When an O atom (bonded to 4 In; to 3 In without the defect; 2.67 Å from the defect) at interstitial H (charge -1; as H on metal; nearest metals In at 2.0 Å, In at 2.0 Å, In at 2.6 Å, In at 2.8 Å and In at 3.4 Å) in In₂O₃ with an amorphous structure is calculated with HSE06 on r2SCAN geometries (remark: such values missed their lab check; a learned potential made the glass; usually not the lowest form at this charge), the ¹⁷O quadrupolar coupling constant C_Q is 2.01 MHz.

When the initial uptake of (cyclopentadienyl)tris(dimethylamido)hafnium after the inhibitor pyridine (100 Pa; a full layer wherever it stays) on clean Cu(111) vs. amorphous HfO₂ with 6.7 OH/nm² (P_prec = 10 Pa) is calculated with transition-state theory on rev-vdW-DF2//r2SCAN+rVV10 (no better than guessing on published processes) (remark: this method missed its lab check on sticking probabilities; first steps on ideal surfaces, not a film's selectivity; one patch of a glass that a learned potential made; this approach missed its lab check on selectivity; uptake on Cu(111) is rough), the decadic logarithm of the uptake rate ratio r(Cu(111))/r(HfO₂) at 150 °C is -1.6, the decadic logarithm of the uptake rate ratio r(Cu(111))/r(HfO₂) at 250 °C is -2.5 and the decadic logarithm of the uptake rate ratio r(Cu(111))/r(HfO₂) at 350 °C is -2.8.

When Si2H6 adsorbed on amorphous Al2O3 with 7.2 OH per nm² (1.11 nm² cell) is calculated with ωB97M-V//r2SCAN+rVV10 (remark: not checked against measurements; includes a surface proton's move; one patch of a glass that a learned potential made; the slab has a lower form), the molecular adsorption energy, E(surface + molecule) − E(surface) − E(molecule) is -0.74 eV.

When antimony at the silicon position (Sb(Si)) in beta-Si₃N₄ (P6₃/m) (overall spin moment 0 μB when the defect charge is -1, 1 μB when it is -2) is calculated with HSE06 (remark: it has rearranged away from the named sites; such values missed their lab check), the PL band width W(0 K) for hole capture by the -2 state is 0.55 eV.

We ran B2GP-PLYP-D3(BJ)//ωB97X-D3(BJ) on electron-impact cracking of IrF₂(NH₂) gas to IrF(NH₂)⁺ + F + 2e⁻ (remark: not checked against measurements; spin-contaminated) and found that its minimum energy thermochemically required for the reaction at 0 K is 13.14 eV.

We ran r2SCAN+rVV10 on a gain peak (mostly the antisymmetric C-H stretch of CH3 bonded to C) in the infrared difference spectrum (after less before, reacting groups only, field normal to the surface, 20 cm-1 line width) of the step Si-H* + Si(nPr)(OMe)3 → Si-Si(nPr)(OMe)2* + MeOH on H-saturated Si(100)-2×1 (two H per dimer, one on each Si) (simulation cell of 1.2 nm²) (remark: the product may have lower forms) and found that its harmonic vibrational wavenumber ν̃ is 3086 cm^-1.

When the reaction SiMe3(NMe2) → C5H14NSi* + H* (by C-H scission, on the surface's metal atoms; SiMe3(NMe2) = (dimethylamino)trimethylsilane) on bare tetragonal W2N(001), of the β-Mo2N type (1.46 nm² cell) is calculated with rev-vdW-DF2//r2SCAN+rVV10 (remark: r2SCAN+rVV10 missed its lab check on barriers; a structure isn't fully relaxed; its electronic state is in doubt; the slab has a lower form), the ΔE‡ (from the adsorbed state) is 0.53 eV and the E_TS relative to the separated reactants is -0.89 eV.

When the aqueous conversion of [MoO3(H3SiO4)]⁻ (tetrahedral, singlet, ligand bound by 1 O, protonated at O ×3) to [MoO3(H3SiO4)(H2O)]⁻ (trigonal bipyramidal, singlet, ligand bound by 1 O, protonated at O ×3) (balanced by liquid water; ligand, in any protonation state: silicate) is calculated with ωB97M-V/SMD//B3LYP-D4 with 12 explicit outer waters and a learned potential's vibrations (remark: not checked against measurements; unsure by about 10 kJ/mol), the standard Gibbs energy difference (products − reactants) at 25 °C is 1.0 kJ/mol.

When the reaction [Zn(C₂H₄NO₂)(H₂O)₄]⁺ + C₂H₄NO₂⁻ ⇌ [Zn(C₂H₄NO₂)₂(H₂O)₂] + 2 H₂O in aqueous solution (ligand, in any protonation state: glycinate) is calculated with PBE0-D3(BJ)/SMD//B3LYP-D4 with 12 explicit outer waters (remark: the same calculation in ωB97M-V/SMD missed its lab check; the method's mean absolute error on like measurements is 2.2 log units), the base-10 logarithm of the binding constant K at 25 °C is 4.8.

When the reaction Ti(CH3CH(CH3)O)4(g) + 3/2 [AlI3]2(g) + 5/2 H2(g) → Al3Ti(s) + 4 CH3C(CH3)O(g) + 9 HI(g) is calculated with r2SCAN+rVV10//rev-vdW-DF2 (remark: this method missed its lab check, putting depositions too far uphill), the reaction energy from total electronic energies is 16.30 eV, the reaction free energy ΔG(T = 200 °C, p_i = 1 bar for each gas) is 9.43 eV, the reaction free energy ΔG(T = 300 °C, p_i = 1 bar for each gas) is 8.21 eV and the reaction free energy ΔG(T = 400 °C, p_i = 1 bar for each gas) is 7.00 eV.

When perovskite SrTiO3 with 1 In for Ti and 1 interstitial H in 4 formula units (lowest arrangement found, stress-free, space group P1, pseudocubic axes a ≤ b ≤ c) is calculated with PBEsol on r2SCAN+rVV10 geometries (remark: not checked against measurements), the mean Born effective charge Z*_aa of In is 4.11 e, the average In Born charge Z* parallel to b is 3.42 e, the mean Z*_cc(In) is 4.28 e, the mean Born effective charge Z*_aa of O is -2.94 e, the average O Born charge Z* parallel to b is -2.66 e and the mean Z*_cc(O) is -2.61 e.

We ran LDA on Ba-doped polar orthorhombic HfO₂ (Pca2₁) with Ba on 3.12% of cation sites and charge-compensating vacancies on 1.56% of O sites ((111) thin film, in-plane biaxial strain -3%, one Hf₃₁BaO₆₃ quasirandom supercell, homogeneous ferroelectric switching along the Pbcm path in which O²⁻ penetrates the cation planes) (remark: the same calculation in r2SCAN+rVV10 missed its lab check; real films switch at far lower fields) and found that its intrinsic coercive field from the maximum slope of the switching path, forward is 17.9 MV/cm and its intrinsic coercive field for backward switching, from the steepest slope of the energy path is 21.7 MV/cm.

We ran r2SCAN+rVV10//rev-vdW-DF2 on BH on Pt(111) (A = 1.29 nm²) (remark: the surface itself rearranges) and found that its average formation energy per adsorbate with respect to BH₃ and H₂ gases, 17.1 adsorbates/nm² is -1.62 eV.

We ran r2SCAN+rVV10 on rescaled rev-vdW-DF2 geometries on atomic C on the Si-terminated tetragonal WSi2(112) surface (1.2 C atoms/nm², most stable site) (remark: the same calculation in rev-vdW-DF2 missed its lab check on pure metals) and found that its C adsorption energy relative to gas-phase CH₄ − 2 H₂ (negative = exothermic) is 2.34 eV.

When the fluorine-vacancy pair (F(O)–V(O)) in tetragonal GeO₂ (energetically preferred configuration in each charge state) is calculated with DD-r2SCAN (remark: the pair may not be bound; not checked against measurements), the Ω_rel for q = +3 with E_F at the valence-band maximum is 5.5 Å^3, the trace of the relaxation volume tensor for q = +3, E_F at the CBM is 30.5 Å^3, the ∂E^f/∂ε_biax, (001) plane, tensile ε > 0, q = +3, E_F = VBM is -106 meV/%, the strain derivative of the defect formation energy for uniaxial stress along [100] (tensile strain positive), charge state +3, E_F at the VBM, minimum over defect orientations is -32 meV/% and the formation energy change per unit tensile strain under [100] uniaxial stress, highest value over orientations, q = +3, E_F at the valence band maximum is -24 meV/%.

We ran r2SCAN+rVV10 on adsorbed AlCl₃ on clean CoSi₂(111) with a Si–Co–Si triple layer as the outermost layer (intact molecule, surface coverage 0.91 nm^-2) and found that its distortion energy of the surface on adsorption is 0.11 eV, its adsorbate deformation energy is 1.80 eV, its interaction energy of the deformed adsorbate and surface is -3.72 eV, its nonlocal correlation contribution to the adsorption energy (dispersion) is -0.43 eV, its adsorption-induced change in zero-point energy is 0.01 eV and its harmonic wavenumber of the highest-frequency adsorbate mode is 527 cm^-1.

We ran r2SCAN on an O atom (bonded to 3 Ga; 3.01 Å from the defect) at interstitial H (charge +1; as a hydroxyl; nearest metals Ga at 2.5 Å, Ga at 2.5 Å, Ga at 2.7 Å, Ga at 3.3 Å and Ga at 3.5 Å) in amorphous indium gallium oxide with an atomic In:Ga ratio of 1:2 (remark: not checked against measurements; a learned potential made the glass; without the cell's charged background, about 0.2 eV higher per unit of positive charge; with the core hole its sign may differ) and found that its initial-state O 1s binding energy relative to the average for oxygen in the defect-free film is 0.12 eV and its change in the atom's initial-state O 1s binding energy on introducing the defect is 0.08 eV.

We ran scalar-relativistic Hartree-Fock on an isolated neutral Ar–Pt atom pair (most stable electronic state found, E = 0 for the dissociated atoms) (remark: not checked against measurements) and found that its E_int at R = 0.7 Å is 641.7 eV, its E_int at R = 0.8 Å is 384.1 eV and its E_int at R = 0.9 Å is 233.7 eV.

We ran PBE0-D3(BJ)//ωB97X-D3(BJ) on the gas-phase dissociation HfCl3(acac) → HfCl3 + acac (acac: acetylacetonato) (remark: not checked against measurements) and found that its bond strength (BDE, 0 K) is 5.46 eV.

We ran r2SCAN on one H atom captured in an O vacancy in a-InGaZnO_x (In:Ga:Zn = 2:1:1) (q = -1, d(H–Zn) = 1.61, 2.12 Å, d(H–In) = 2.26 Å, nearest H···O = 2.52 Å) (remark: a learned potential made the glass; this method's wavenumbers just missed their lab check) and found that its harmonic ν_max of H is 1621 cm^-1 and its net charge on H by Bader partitioning is -0.46 e.

When an isolated pair of neutral K and Mn atoms (lowest electronic state found, head-on collision, by centre-of-mass energy) is calculated with scalar-relativistic CCSD(T) (remark: not checked against measurements), the closest-approach distance at 1 eV is 2.604 Å, the closest-approach distance at 10 eV is 1.549 Å, the closest-approach distance at 30 eV is 1.229 Å, the closest-approach distance at 100 eV is 0.923 Å, the closest-approach distance at 300 eV is 0.698 Å and the closest-approach distance at 1000 eV is 0.4873 Å.

We ran HSE06 on r2SCAN geometries on a Ga atom (neighbours O at 1.80, 1.83 and 1.84 Å; nearest metal Ga at 2.51 Å; 4.83 Å from the defect) with the most spin in its sphere at an O vacancy holding one H (charge 0; as H on metal; the missing O was bonded to 3 Ga; nearest metals Ga at 1.7 Å, Ga at 1.8 Å, Ga at 2.4 Å, Ga at 3.4 Å and Ga at 3.7 Å) in amorphous gallium zinc oxide with an atomic Ga:Zn ratio of 5:1 (remark: not checked against measurements; a learned potential made the glass; this method's Ga and In couplings were 30 to 70% too small in two measured radicals; the isotropic part lacks core polarization; this form is never the stable one in HSE06) and found that its A_iso(⁶⁹Ga) is 1170 MHz, its ⁶⁹Ga hyperfine tensor eigenvalue closest to zero is 1088 MHz, its intermediate-magnitude ⁶⁹Ga A-tensor principal component is 1089 MHz and its largest-magnitude ⁶⁹Ga A-tensor principal component is 1332 MHz.

When a C atom (in C2H5S; bonded to 2 H, C and S) of the adsorbed product of the step OH* + EtSH → SEt* + H2O on hydroxylated (0001) surface of hexagonal La₂O₃ with 10.0 OH groups per nm² (areal coverage of 0.83 per square nanometer) is calculated with r2SCAN ΔSCF on r2SCAN+rVV10 geometries (remark: not checked against measurements; one of several forms of this termination; the surface is metastable, as it has a lower form; the product may have lower forms), the initial-state part of the C 1s shift (relative to C bonded to 2 H, C and S in gaseous EtSH) is -0.77 eV.

When the reaction Sc(cyclo[C(CH2)CHCHCHCH])* → Sc* + cyclo[C(CH2)CHCHCHCH]* on Al/Sc-terminated Al3Sc(111) precovered with 12.1 N per nm² (A = 1.16 nm²) is calculated with harmonic transition-state theory on rev-vdW-DF2 (remark: this method missed its lab check on clean surfaces' barriers; the surface itself rearranges; the layer rearranges into a lower form than its reference; the layer has a lower arrangement that the search missed; counts from the reactant's rearranged layer; the top may be too high, as its layer is in a higher form than the reactant's; may include a further rebuilding of the surface), the log10(k_f/s⁻¹) at 200 °C is -15.8, the log10(k_f/s⁻¹) at 300 °C is -10.8 and the log10(k_f/s⁻¹) at 400 °C is -7.3.

When the silicon-nitrogen pair (Si(Al)–Nᵢ) in wurtzite AlN (energetically preferred configuration in each charge state) is calculated with HSE06 (remark: the pair may not be bound; not checked against measurements), the Ω_rel for q = +2 with E_F at the valence-band maximum is 9.2 Å^3, the trace of the relaxation volume tensor for q = +2, E_F at the CBM is 23.2 Å^3, the ∂E^f/∂ε_biax, (001) plane, tensile ε > 0, q = +2, E_F = VBM is -27 meV/%, the strain derivative of the defect formation energy for uniaxial stress along [100] (tensile strain positive), charge state +2, E_F at the VBM, minimum over defect orientations is -43 meV/% and the formation energy change per unit tensile strain under [100] uniaxial stress, highest value over orientations, q = +2, E_F at the valence band maximum is 57 meV/%.

When a freestanding (001)-oriented Hf₀.₅Zr₀.₅O₂ thin film 3 cation layers thick, cut from the ferroelectric orthorhombic Pca2_1 phase (P ∥ c, alternating Hf/Zr planes, 2 H₂O(ads) per face and 1 H⁺ moved (P+ face → P− face) per 26 Å²) is calculated with r2SCAN+rVV10 (remark: not checked against measurements), the mean d(M–O_3c) at the P⁻ surface is 2.10 Å, the average net Bader charge of O with 3 cation neighbors at the P− surface is -1.31 e, the ⟨d(M–OH)⟩ for OH bound to 1 cation on the P− face is 2.16 Å, the average Bader charge of OH coordinated to 1 cation on the negatively polarized surface is -0.70 e, the mean length of the bonds from OH to its 2 coordinating metal ions at the negative polar termination is 2.19 Å and the mean q_Bader of OH bound to 2 cations (P− surface) is -0.69 e.

We ran RPBE//rev-vdW-DF2 on Ni₂Al₃(101̄2) (P3̄m1) (outer planes as cut: Al/AlNi/AlNi/Al at depths of 0.0/0.7/1.3/2.0 Å, axes: 4.0 × 4.0 × 4.9 Å) (remark: not checked against measurements) and found that its surface energy (at mid-range chemical potentials) is 1.70 J/m^2.

We ran PBE0-D3(BJ)//ωB97X-D3(BJ) on the gas-phase ligand-exchange reaction Ir(CH₂CHCH₂)(CO)₃ + Si₂H₆ → IrH(CO)₃ + CH₂CHCH₂SiH₂SiH₃ (remark: not checked against measurements) and found that its heat of reaction ΔH at 298 K is 16.3 kJ/mol.

When the gas-phase dissociative electron attachment e⁻ + BFI2 → BFI⁻ + I is calculated with PBE0-D3(BJ)//ωB97X-D3(BJ) (remark: not checked against measurements), the minimum energy thermochemically required for the reaction at 0 K is 1.63 eV.

We ran HSE06 on r2SCAN geometries on an O atom (bonded to 4 Zn at 1.94 to 2.27 Å) in amorphous In-Ga-Zn oxide (In:Ga:Zn = 1:1:4) (defect-free, quenched sample 3) (remark: such values missed their lab check; a learned potential made the glass; the sign means little, as η is near 1) and found that its ¹⁷O quadrupolar coupling constant C_Q is 2.46 MHz.

When a gallium-site vacancy (V(Ga)) in CuAu-type In₀.₅Ga₀.₅As (ordered phase of the alloy, minimum-energy defect configuration at each q) is calculated with HSE06 (remark: a charge isn't stable at this strain; not checked against measurements), the ε(-2/-3) − E_VBM at ΔV/V = +1.5% (hydrostatic) is 0.547 eV and the ε(-2/-3) − E_VBM at +2% biaxial (001) strain is 0.596 eV.

When wurtzite Ga₀.₇₅Sc₀.₂₅N alloyed with In at 4.17% of the cation sites (zero external stress, random alloy modelled by one Ga₃₄Sc₁₂In₂N₄₈ SQS) is calculated with r2SCAN+rVV10 (remark: not checked against measurements), the a-axis length is 3.281 Å and the cell length c is 5.217 Å.